ωB97M-V//ωB97X-D3(BJ) run on gaseous RuCpMe, name: (cyclopentadienyl)(methyl)ruthenium (remark: a ground state's spin is unsure) finished: Ru 4d share of the extra electron's orbital in the relaxed anion = 66 %, C 2p share of the extra electron's orbital in the relaxed anion = 28 %, share of the extra electron's orbital in the relaxed anion that lies outside the free atoms' occupied shells = 4 %, root-mean-square radius of the extra electron's orbital in the relaxed anion = 1.8 Å
ωB97M-V//ωB97X-D3(BJ) run on gaseous Ru(CO)(PH3), name: carbonyl(phosphine)ruthenium finished: Ru 4d share of the extra electron's orbital in the relaxed anion = 50 %, Ru 5s share of the extra electron's orbital in the relaxed anion = 43 %, root-mean-square radius of the extra electron's orbital in the relaxed anion = 1.9 Å
ωB97M-V//ωB97X-D3(BJ) run on gaseous RuCl2(NH2), name: amidodichlororuthenium finished: Ru 4d share of the extra electron's orbital in the relaxed anion = 80 %, Cl 3p share of the extra electron's orbital in the relaxed anion = 11 %, Ru 5s share of the extra electron's orbital in the relaxed anion = 5 %, root-mean-square radius of the extra electron's orbital in the relaxed anion = 1.4 Å
ωB97M-V//ωB97X-D3(BJ) run on gaseous Ru(O2CH)2, name: bis(formato)ruthenium (remark: a ground state's spin is unsure) finished: Ru 4d share of the extra electron's orbital in the relaxed anion = 73 %, Ru 5s share of the extra electron's orbital in the relaxed anion = 22 %, root-mean-square radius of the extra electron's orbital in the relaxed anion = 1.5 Å
ωB97M-V//ωB97X-D3(BJ) run on gaseous RuMe3, name: trimethylruthenium finished: Ru 4d share of the extra electron's orbital in the relaxed anion = 80 %, Ru 5s share of the extra electron's orbital in the relaxed anion = 14 %, root-mean-square radius of the extra electron's orbital in the relaxed anion = 1.5 Å
ωB97M-V//ωB97X-D3(BJ) run on gaseous RuCpCl, name: chloro(cyclopentadienyl)ruthenium (remark: a ground state's spin is unsure) finished: Ru 4d share of the extra electron's orbital in the relaxed anion = 62 %, C 2p share of the extra electron's orbital in the relaxed anion = 29 %, Cl 3p share of the extra electron's orbital in the relaxed anion = 5 %, root-mean-square radius of the extra electron's orbital in the relaxed anion = 1.8 Å
ωB97M-V//ωB97X-D3(BJ) run on gaseous RuCl(NH2), name: amidochlororuthenium finished: Ru 4d share of the extra electron's orbital in the relaxed anion = 75 %, Ru 5s share of the extra electron's orbital in the relaxed anion = 22 %, root-mean-square radius of the extra electron's orbital in the relaxed anion = 1.4 Å
ωB97M-V//ωB97X-D3(BJ) run on gaseous RuI2(CO), name: carbonyldiiodoruthenium finished: Ru 4d share of the extra electron's orbital in the relaxed anion = 82 %, Ru 5s share of the extra electron's orbital in the relaxed anion = 13 %, root-mean-square radius of the extra electron's orbital in the relaxed anion = 1.3 Å
ωB97M-V//ωB97X-D3(BJ) run on gaseous Ru(PH3), name: (phosphine)ruthenium (remark: a ground state's spin is unsure; spin-contaminated) finished: Ru 4d share of the extra electron's orbital in the relaxed anion = 99 %, root-mean-square radius of the extra electron's orbital in the relaxed anion = 1.1 Å
ωB97M-V//ωB97X-D3(BJ) run on gaseous RuH3, name: ruthenium trihydride (remark: a ground state's spin is unsure) finished: Ru 4d share of the extra electron's orbital in the relaxed anion = 90 %, Ru 5s share of the extra electron's orbital in the relaxed anion = 9 %, root-mean-square radius of the extra electron's orbital in the relaxed anion = 1.3 Å
ωB97M-V//ωB97X-D3(BJ) run on gaseous RuCpCl(CO), name: carbonylchloro(cyclopentadienyl)ruthenium finished: Ru 4d share of the extra electron's orbital in the relaxed anion = 58 %, C 2p share of the extra electron's orbital in the relaxed anion = 30 %, Cl 3p share of the extra electron's orbital in the relaxed anion = 7 %, root-mean-square radius of the extra electron's orbital in the relaxed anion = 1.8 Å
ωB97M-V//ωB97X-D3(BJ) run on gaseous Ru(EtCp)Et, name: ethyl(ethylcyclopentadienyl)ruthenium finished: Ru 4d share of the extra electron's orbital in the relaxed anion = 58 %, C 2p share of the extra electron's orbital in the relaxed anion = 28 %, Ru 5s share of the extra electron's orbital in the relaxed anion = 5 %, share of the extra electron's orbital in the relaxed anion that lies outside the free atoms' occupied shells = 5 %, root-mean-square radius of the extra electron's orbital in the relaxed anion = 1.9 Å
ωB97M-V//ωB97X-D3(BJ) run on gaseous RuF(CO)4, name: tetracarbonylfluororuthenium finished: Ru 4d share of the extra electron's orbital in the relaxed anion = 50 %, C 2p share of the extra electron's orbital in the relaxed anion = 19 %, O 2p share of the extra electron's orbital in the relaxed anion = 13 %, C 2s share of the extra electron's orbital in the relaxed anion = 10 %, F 2p share of the extra electron's orbital in the relaxed anion = 4 %, root-mean-square radius of the extra electron's orbital in the relaxed anion = 1.7 Å
ωB97M-V//ωB97X-D3(BJ) run on gaseous RuF2(CO), name: carbonyldifluororuthenium finished: Ru 4d share of the extra electron's orbital in the relaxed anion = 76 %, Ru 5s share of the extra electron's orbital in the relaxed anion = 18 %, root-mean-square radius of the extra electron's orbital in the relaxed anion = 1.3 Å
ωB97M-V//ωB97X-D3(BJ) run on gaseous RuH4, name: ruthenium tetrahydride finished: Ru 4d share of the extra electron's orbital in the relaxed anion = 65 %, H 1s share of the extra electron's orbital in the relaxed anion = 26 %, Ru 5s share of the extra electron's orbital in the relaxed anion = 4 %, share of the extra electron's orbital in the relaxed anion that lies outside the free atoms' occupied shells = 5 %, root-mean-square radius of the extra electron's orbital in the relaxed anion = 1.6 Å
ωB97M-V//ωB97X-D3(BJ) run on gaseous RuOCl4, name: tetrachlorooxoruthenium finished: Ru 4d share of the extra electron's orbital in the relaxed anion = 49 %, O 2p share of the extra electron's orbital in the relaxed anion = 32 %, Cl 3p share of the extra electron's orbital in the relaxed anion = 18 %, root-mean-square radius of the extra electron's orbital in the relaxed anion = 1.6 Å